monoclinic ZrO$_2$(001) ALD starting surface with 7.5 bridging hydroxyls (OH) per nm², reaction O-H* + O-HfCl3* → (O)2HfCl2* + HCl (later ligand exchange; following O-H* + HfCl4 → O-HfCl3* + HCl; the grafted Hf is bonded to two O and one OH of the surface), A = 1.07 nm² per surface cell by rev-vdW-DF2//r2SCAN+rVV10 (remark: not checked against measurements) -> ΔE to the non-interacting products (reaction energy) 2.10 eV, E$_{rxn}$ to the isolated products, best site sampled 1.38 eV, reaction energy to the adsorbed products, before desorption 1.69 eV, desorption energy of the gas-phase product 0.41 eV
reaction of the TiO$_2$ model cluster Ti(OH)$_3$-OTi(OH)$_3$ with HF$_2$⁻ and NH$_4$⁺ in water that breaks the Ti–O bond, explicit solvation by 3 extra waters, 1 molar etchant in preassociated form, bond from metal to entering group formed first by ωB97M-V/C-PCM//B3LYP-D4 (remark: this method missed its lab check; includes the metal's uptake of water; the metal may hold too few waters; forms with a further bridge, which can be much lower, were left out) -> relative free energy of the product complex (PC) at 25 °C, with the sum of the isolated reactants set to zero -24.2 kJ mol⁻¹
an extra Mg atom in organosilicate glass (SiCOH) with two methyl groups to three Si, charge 0, mean over cells' lowest sites by DFT (r2SCAN) (remark: the glass is a bond-switching model) -> Mg Bader charge 1.70 e, total spin magnetic moment 0 Bohr magnetons
Zn(dmap) adsorbed on Cu(111), dmap: 1-dimethylamino-2-propoxide by rev-vdW-DF2 -> total net Bader charge summed over the adsorbate atoms 0.07 e, work function change upon adsorption at one adsorbate per 0.9 nm² -1.79 eV, highest-frequency harmonic mode of the adsorbate 3033 cm⁻¹